Simulation summary

Task: estimate the PBE0-D3(BJ)/SMD//B3LYP-D4 result for the breaking of the Si-N bond by HF2⁻(aq) in SiN_x modeled as the cluster Si(NH2)2F-NHSiH3 (3 additional explicit water molecules, 1 M etchant, associative mechanism) (remark: this method missed its lab check).
Answer: G_rel of the 3rd intermediate (adduct, T = 25 °C, zero at isolated reactants) 7.5 kJ mol⁻¹, fourth transition-state free energy with respect to infinitely separated reactants (hydrogen transfer, 25 °C) 19.2 kJ mol⁻¹, ΔG of adduct intermediate IM4 with respect to the separate reactants at 25 °C 22.0 kJ mol⁻¹, Gibbs free energy of the fifth transition state (Si–N bond cleavage) relative to the separated reactants at 25 °C 28.4 kJ mol⁻¹ and Gibbs free energy change from the separated reactants to the product complex at 25 °C -42.3 kJ mol⁻¹

Q: What does DLPNO-CCSD(T)/CBS//B3LYP-D4 plus ωB97M-V/SMD solvation give for Si–N bond rupture upon HF attack on the silicon nitride model compound Si(NH2)3-N(SiH3)2 in aqueous media (3 additional explicit water molecules, 1 M etchant, associative mechanism) (remark: this method missed its lab check)?
A: The G_rel of the 3rd intermediate (adduct, T = 25 °C, zero at isolated reactants) is -47.4 kJ mol⁻¹, the free energy of TS4 (2 hydrogen transfers) relative to the isolated reactants at 25 °C is 28.6 kJ mol⁻¹, the ΔG of adduct intermediate IM4 with respect to the separate reactants at 25 °C is 15.7 kJ mol⁻¹ and the Gibbs free energy change from the separated reactants to the product complex at 25 °C is -70.6 kJ mol⁻¹.

Q: What does ωB97M-V/C-PCM//B3LYP-D4 give for Ti–O bond cleavage in Ti(OH)3-OTi(OH)3 (a cluster model of TiO2) by H2O2 in aqueous solution with the reagent's O–O bond left intact (3 additional explicit H₂O, etchant at 1 mol L⁻¹, path starting with binding of the new group at the metal center) (remark: this method missed its lab check; includes the metal's uptake of water; the metal may hold too few waters; forms with a further bridge, which can be much lower, were left out)?
A: The ΔG of INT3 vs. separated reactants (bond intact, new ligand other than H2O on the metal, 25 °C) is -39.4 kJ mol⁻¹, the fourth transition-state free energy with respect to infinitely separated reactants (hydrogen transfer, 25 °C) is 23.6 kJ mol⁻¹, the Gibbs energy of the fourth intermediate relative to the separated reactants (with the bond whole and a new group other than water on the metal, 25 °C) is -5.6 kJ/mol, the Gibbs free energy of the fifth transition state (Ti–O bond cleavage) relative to the separated reactants at 25 °C is 22.1 kJ mol⁻¹ and the Gibbs free energy change from the separated reactants to the product complex at 25 °C is 1.1 kJ mol⁻¹.

Task: estimate the LC-ωPBE-D3(BJ)/SMD//B3LYP-D4 result for the SiF3-OAs(OH)2 + HF2⁻ reaction in water (Si–O cleavage, cluster model of arsenic-doped oxide) (3 additional explicit water molecules, 1 M etchant, associative mechanism) (remark: this method missed its lab check).
Answer: G_rel of the 3rd intermediate (adduct, T = 25 °C, zero at isolated reactants) -18.2 kJ mol⁻¹, Gibbs energy of the fourth transition state relative to the separated reactants (Si-F forms and H transfer, 25 °C) 7.2 kJ/mol, ΔG of adduct intermediate IM4 with respect to the separate reactants at 25 °C -20.5 kJ mol⁻¹, Gibbs free energy at 25 °C of adduct intermediate Int5 referenced to the infinitely separated reactants -39.7 kJ mol⁻¹, TS6 Gibbs energy vs. free reactants (Si-O bond rupture, 25 °C) -15.5 kJ mol⁻¹ and Gibbs free energy change from the separated reactants to the product complex at 25 °C -45.4 kJ mol⁻¹